Calculated properties

β-Si<sub>3</sub>N<sub>4</sub>, missing Si atom paired with Si-site C, charge 0, spin 1, about C1 symmetry, nucleus: N with 2 Si at 1.70 to 1.72 Å, with the most spin by PBEsol on HSE06 geometries (remark: the ground state is unsure) -> isotropic ¹⁴N hyperfine coupling a 15.4 MHz, axial ¹⁴N hyperfine coupling b (A∥ = a + 2b) 13.2 MHz, quadrupole coupling eQVzz/h of ¹⁴N 2.67 MHz, net spin on the atom (in its Voronoi cell) 0.578 electrons
orthorhombic Si<sub>2</sub>N<sub>2</sub>O [Cmc2<sub>1</sub>], Si-site Cu, charge +1, spin 2, about C1 symmetry, nucleus: N with 2 Si at 1.74 to 1.75 Å and 1 Cu at 1.97 Å, 1.97 Å from the atom with the most spin by r2SCAN on HSE06 geometries (remark: in a test radical the isotropic part was over 25% off the all-electron value) -> isotropic ¹⁴N hyperfine coupling a 19.0 MHz, axial ¹⁴N hyperfine coupling b (A∥ = a + 2b) 7.81 MHz
wurtzite GaN, F in an interstitial position paired with N-site O, charge +1, spin 1/2, about C1 symmetry, nucleus: N with 3 Ga at 1.89 to 1.95 Å, with the most spin by PBEsol on HSE06 geometries (remark: this charge is never the stable one) -> isotropic ¹⁴N hyperfine coupling a 24.0 MHz, axial ¹⁴N hyperfine coupling b (A∥ = a + 2b) 34.2 MHz, quadrupole coupling eQVzz/h of ¹⁴N 3.34 MHz, net spin on the atom (in its Voronoi cell) 0.713 electrons
h-BN [P63/mmc], vacancy of B next to a vacancy of N, at the measured lattice, charge -1, spin 1/2, about C2v symmetry, nucleus: N with 3 B at 1.43 to 1.47 Å, 2.49 Å from the atom with the most spin, mean of 2 alike by DD-PBE0 on HSE06 geometries -> isotropic ¹⁴N hyperfine coupling a 7.04 MHz, axial ¹⁴N hyperfine coupling b (A∥ = a + 2b) 1.13 MHz, quadrupole coupling eQVzz/h of ¹⁴N -0.05 MHz, net spin on the atom (in its Voronoi cell) 0.017 electrons